Crystal; Space group; Method; E_mix (ref. SrH2S2 and SrH2Se2, both P-3m1) [meV per atom]
SrH2SeS; P3m1; RPA@r2SCAN; -0.098